Computed values

r2SCAN+rVV10 run on a free-standing (001) film of 6 cation layers cut from polar orthorhombic (Pca21) ZrO2, polar axis c, 1×2 cell, with 1 × (O²⁻ added on the positive face and O²⁻ taken off on the negative face) per 53 Å² cell (remark: not checked against measurements) finished: projection of the mid-slab polar displacement onto its bulk direction, normalized by the bulk magnitude = 112 %, magnitude of the cation off-centring relative to the anions, parallel to the surface, at the centre of the film = 0.014 Å, cation off-centering with respect to the anion sublattice in the middle of the film, toward the positive face = 0.323 Å
r2SCAN+rVV10 run on freestanding (110)-oriented Hf0.5Zr0.5O2 thin film 8 cation layers thick, cut from the ferroelectric orthorhombic Pca2_1 phase, unpassivated surfaces, +3% equibiaxial strain, polar direction c, Hf and Zr ordered in alternate layers (remark: not checked against measurements) finished: projection of the mid-slab polar displacement onto its bulk direction, normalized by the bulk magnitude = 99 %, magnitude of the cation off-centring relative to the anions, parallel to the surface, at the centre of the film = 0.251 Å, out-of-plane polar displacement of cations relative to anions at the film centre (magnitude) = 0.000 Å
r2SCAN+rVV10 run on freestanding (100)-oriented HfO2 thin film 6 cation layers thick, cut from the ferroelectric orthorhombic Pca2_1 phase, polar axis along c, 2 HCl adsorbed on each surface per 25 Å² cell (remark: not checked against measurements) finished: projection of the mid-slab polar displacement onto its bulk direction, normalized by the bulk magnitude = 95 %, magnitude of the cation off-centring relative to the anions, parallel to the surface, at the centre of the film = 0.274 Å, out-of-plane polar displacement of cations relative to anions at the film centre (magnitude) = 0.000 Å